Compound & Symmetry & Method & Result \\
\hline
Ag₆AuZn₂ & C2/m & DFT-r2SCAN & mean Bader atomic volume of silver 17.4 Å3; mean Bader atomic volume of gold 20.1 Å3; mean Bader atomic volume of zinc 12.6 Å3 \\
La5Bi4As & I4/mmm & r2SCAN+rVV10 & 5d-projected electron count per La site in the occupied bands 1.9; 4f-projected electron count per La site in the occupied bands 0.2; occupied La 4f band centre relative to EF -1.18 eV; 6s-projected electron count per Bi site in the occupied bands 1.6; occupied Bi 6s band centre relative to EF -10.18 eV; 6p-projected electron count per Bi site in the occupied bands 3.7 \\
La₂Ir₅B₂ & R3̄m & DFT-r2SCAN & La 5d projected DOS at the Fermi level (states/eV per La atom) 0.24; La 4f projected DOS at the Fermi level (states/eV per La atom) 0.043; Ir 5d projected DOS at the Fermi level (states/eV per Ir atom) 0.26; B 2p projected DOS at the Fermi level (states/eV per B atom) 0.17 \\
Mn₄CoIrSi₂ & P4̄m2 & DFT-r2SCAN & magnitude of the Co spin magnetic moment with spin-orbit coupling 1.39 Bohr magnetons; total spin magnetic moment with spin-orbit coupling 5.03 μB per formula unit \\
Pb₂ZnFeO₆ & R3 & r2SCAN+U & C15 0.3 GPa \\
CaVSeO₆ & P3̄1c & DFT-r2SCAN & B0 120 GPa \\
C₉H₁₁N₃O₂S & P1̄ & r2SCAN+rVV10 & E_f -0.17 eV atom⁻¹ \\
Ac₂CuPdO₆ & P2₁/c & r2SCAN+U & 3d-projected electron count per Cu site in the occupied bands 9.1; DOS-weighted average of E − E_VBM over occupied Cu 3d states -3.68 eV; 4d-projected electron count per Pd site in the occupied bands 7.9; DOS-weighted average of E − E_VBM over occupied Pd 4d states -3.52 eV; 6d-projected electron count per Ac site in the occupied bands 1.1; DOS-weighted average of E − E_VBM over occupied Ac 6d states -2.78 eV \\
Ba3Rh(BO3)3 & R-3 & r2SCAN shifted to the HSE06 gap & optical absorption edge at 1 μm⁻¹ (direct transitions only) 4.02 eV; calculated absorption threshold measured from the band-gap energy 0.21 eV; optical absorption edge at 10 μm⁻¹ (direct transitions only) 4.17 eV; direct-transition absorption coefficient α(589 nm) 0.00 per μm; ideal solar cell efficiency η (thickness L = 0.5 μm, direct absorption) 0.1 % \\
Ba₂H₂O & Ibam & r2SCAN+SOC & r2SCAN-calculated gap including spin-orbit effects 2.80 eV \\
CsCuMnBr₆ & P1 & DFT-HSE06 & calculated E_gap 1.28 eV \\
CaYbZn4 & Imm2 & DFT-r2SCAN & interband part of Im ε(ω) at a photon energy of 3 eV 7.3; interband part of Im ε(ω) at a photon energy of 5 eV 4.7 \\
Cs₂RbAsO₄ & Imm2 & r2SCAN shifted to the HSE06 gap & na(589 nm) 1.66; index of refraction for b-polarized light (589 nm) 1.65; index of refraction for c-polarized light (589 nm) 1.67 \\
V₂PdPt & Cmmm & DFT-r2SCAN & bandgap calculated with spin–orbit coupling (SOC) 0.00 eV \\
Lu6Ni2Ga & Immm & DFT-r2SCAN & average Bader charge of Lu 1.02 e; average Bader charge of Ni -1.97 e; average Bader charge of Ga -2.15 e \\
Ca2Pd4AuAs3 & P-4m2 & DFT-r2SCAN & hyperbolic bandwidth 0.00 eV; avg. Im ε_inter for λ from 800 to 2500 nm 28 \\
Mg₂GaSn₃ & P4/mmm & DFT-r2SCAN & E_f 0.04 eV atom⁻¹ \\
calcium manganese oxide & R3̄ & r2SCAN+SOC & magnetocrystalline anisotropy energy per unit volume 0.092 MJ/m³; magnetocrystalline energy 0.033 meV per magnetic atom \\
CeFe₃B₂ & Cmmm & DFT-r2SCAN & atomic volume 11.5 Å3/atom \\
ordered Mg₀.₇₅Zn₀.₂₅Se & P4̄3m & GW (G0W0 from r2SCAN) & calculated E_gap 4.04 eV \\
Li2CuI4 & P-42m & r2SCAN+rVV10 & average electron effective mass 2.20 m₀ \\
Ca₂NiF₆ & P4₂/mnm & r2SCAN+U & valence band effective density of states Nv at room temperature 1.7e+21 per cm³; E(VB) − E(VB−1) in the spin channel of the valence-band maximum 0.00 eV; depth of the opposite-spin valence-band top below the VBM 0.25 eV \\
Al₅Sb₃Po₃ & Pmm2 & r2SCAN+rVV10 & energy separation between the two highest valence bands 0.79 eV \\
AgMnCl₅ & Cc & r2SCAN+U+rVV10 & electric field gradient Vzz at Ag -6.17 ×10²¹ V/m²; quadrupole asymmetry parameter for silver 0.70; electric field gradient Vzz at Mn -1.37 ×10²¹ V/m²; quadrupole asymmetry parameter for manganese 0.89; size of the Mn NMR quadrupolar coupling CQ 11.0 MHz; highest nuclear quadrupole resonance frequency of manganese 2.95 MHz \\